Calculated properties

Compound & System & Functional & Remark & Segregation energy from a substitutional site in bulk Mo (negative if bound) [eV] \\
\hline
Pb at the Σ9 (114)[1-10] symmetric tilt grain boundary in bcc Mo & substituting on the most compressed Mo site, one solute atom per 0.84 nm² & DFT (r2SCAN) & this method missed its lab check & -0.54 \\